Calculated properties

## (100) ZnMnGeO4 surface (Pnma)
r²SCAN+U+rVV10 results
surface energy: 1.08 J/m2

## Al4Ge3SiSe4 (Pm)
r²SCAN+rVV10 results
shear modulus: 23 GPa
Young's modulus: 58 GPa

## Li2NiFe2O5 (C2/c)
r²SCAN+U results
density: 4.91 g/cm³
energy above competing phases: 4 meV/atom

## Ru2Pd3Sb5 (Pnma)
r²SCAN+rVV10 results
formation energy: -0.32 eV/atom

## Mg3N2 (R-3c), no spin
r2SCAN results
formation energy: -0.87 eV/atom
experiment: Mg3N2 (cubic, Ia-3): formation enthalpy = -461 kJ/mol

## ScCoBi7 (C2/m)
r²SCAN+rVV10 results
density: 9.57 g/cm³
energy above competing phases: 100 meV/atom
cohesive energy: 3.10 eV/atom
states at Fermi level: 0.36 per eV per atom

## cubic SrCrO3
r2SCAN results
largest atomic moment: 1.59 μB
magnetisation: 0.00 T
size of the spin polarisation at Fermi level: 0.00 %
lead of parallel spins over the best other order: -79 meV per magnetic atom
experiment: SrCrO3 (tetragonal perovskite, P4/mmm): ordered moment = 0.8 μB (for Cr, minority tetragonal phase)

## Fe21Ti9O40 (P1)
r²SCAN+U results
largest atomic moment: 3.92 μB
magnetisation: 0.09 T
lead of parallel spins over the best other order: -44 meV per magnetic atom

## NaLiB4O7 (Fdd2)
HSE06 results
calculated band gap: 7.87 eV

## ScTaO3S (P4/nmm)
r²SCAN+rVV10 results
magnetic moment: 0.00 μB/atom

## (101) FePd surface (I41/amd)
r2SCAN results
surface energy: 1.78 J/m2

## Cu3NiO4 (P-1)
r²SCAN+U results
density: 6.43 g/cm³
energy above competing phases: 31 meV/atom

## ScAs3Se6 (P21/m)
r²SCAN+rVV10 results
magnetic moment: 0.00 μB/atom

## BiSe3 (P-31m)
r²SCAN+D4 results
magnetic moment: 0.00 μB/atom

## CaVC (P1)
r2SCAN results
remark: the magnetic order is undecided
largest atomic moment: 0.06 μB
magnetisation: 0.00 T
size of the spin polarisation at Fermi level: 1 %

## Ba2CoNi4Ge4 (C2/m)
r2SCAN results
density: 6.70 g/cm³
energy above competing phases: 41 meV/atom
cohesive energy: 4.32 eV/atom
states at Fermi level: 0.54 per eV per atom

## BaZrNbSe5 (P-1)
r²SCAN+rVV10 results
formation energy: -1.54 eV/atom

## BaFeSn (Cmcm)
r2SCAN results
formation energy: -0.47 eV/atom

## Nb3Fe8Zn (P3m1)
r2SCAN results
formation energy: 0.01 eV/atom

## V2SiO4 (Fddd)
r²SCAN+U results
calculated least direct gap: 2.40 eV

## CaRuGe2 (P21/m), no spin
r2SCAN results
density: 6.01 g/cm³
cohesive energy: 4.57 eV/atom
states at Fermi level: 0.409 per eV per atom

## Ni4FeO5 (I4/m)
r²SCAN+U results
largest atomic moment: 3.41 μB
magnetisation: 0.00 T

## Mn7Ir (Fm-3m)
r2SCAN results
magnetic moment: 1.24 μB/atom

## orthorhombic MoF6
r²SCAN+U+rVV10 results
shear modulus: 10 GPa
Young's modulus: 24 GPa